Calculated properties

DFT-r2SCAN gives triclinic Ca₂Zr₇O₁₆ (P1) a net moment of 0.00 μB per atom.
DFT-r2SCAN predicts that trigonal LiZnSc₇Ge₄Mo₁₂S₄₂ (P3) has a net moment of 0.00 μB per atom.
DFT-r2SCAN predicts that orthorhombic MgCrRhS₄ (Imma) has a net moment of 0.00 μB per atom.
r2SCAN+rVV10 predicts that tetragonal CrO₂ (I4/m) has a net moment of 0.67 μB per atom. Measurements on CrO2 (P42/mnm) find a saturation moment per atom of 0.69 μB (low-temperature saturation value).
DFT-r2SCAN predicts that monoclinic ScSbO₄ (P2₁/c) has a net moment of 0.00 μB per atom.
DFT-r2SCAN gives tetragonal Fe₅Al₂Si₆ (I4̄) a net moment of 0.00 μB per atom.
r2SCAN+rVV10 gives monoclinic Pd₅As₂Se₈ (C2/c) a net moment of 0.00 μB per atom.
r2SCAN+rVV10 gives cubic CaIn₃Se₄ (Pm3̄m) a net moment of 0.00 μB per atom.
r2SCAN+U gives tetragonal Tl₃VO₅ (P4/nmm) a net moment of 0.00 μB per atom.
r2SCAN+rVV10 gives cubic Li₂AgSb (F4̄3m) a net moment of 0.00 μB per atom.
r2SCANh predicts that rhombohedral AgHg₃Ti₃NbO₁₂ (R3) has a net moment of 0.00 μB per atom.
DFT-HSE06 predicts that orthorhombic Bi₂O₃ (Pbcn) has a net moment of 0.00 μB per atom.
r2SCAN+U gives Mg3NiO4 (R-3m) (remark: the magnetic order is undecided) a net moment of 0.25 μB per atom.
DFT-HSE06 predicts that orthorhombic Al₂TiO₅ (Pbam) has a net moment of 0.00 μB per atom.
DFT-r2SCAN predicts that Tl2Si2O5 (Fm-3) has a net moment of 0.00 μB per atom.
r2SCAN+rVV10 predicts that tetragonal Ta₉As (P4/nmm) has a net moment of 0.00 μB per atom.
r2SCAN+rVV10 gives tetragonal La₂AsTe (P4/mmm) a net moment of 0.00 μB per atom.
r2SCAN+D4 gives TmYO2Cl2 (P3m1) (remark: 4f moments left out) a net moment of 0.00 μB per atom.
r2SCAN+rVV10 gives orthorhombic VO₂Cl (Pnma) a net moment of 0.00 μB per atom.
DFT-r2SCAN gives hexagonal Tb₂Fe₃Al (P6₃/mmc) (remark: 4f moments left out) a net moment of 0.00 μB per atom.
DFT-HSE06 predicts that tetragonal AgHg₂AlTe₄ (I4̄2m) has a net moment of 0.00 μB per atom.
DFT-r2SCAN gives orthorhombic PrNiIn₄ (Cmcm) (remark: 4f moments left out) a net moment of 0.00 μB per atom.
DFT-PBEsol gives rhombohedral LiNi₂Al₄ (R3̄m) a net moment of 0.00 μB per atom.
r2SCANh gives tetragonal BaCd(O₂)₂ (I4₁/a) a net moment of 0.00 μB per atom.